Simulation summary

Cu2SSe [P3m1]
functional: DFT-PBEsol
theoretical electronic band gap: 0.00 eV

Ti2CrN3(010) surface [Immm], 8.4 Å thin film
functional: DFT-PBE
surface energy γ: 1.06 J/m^2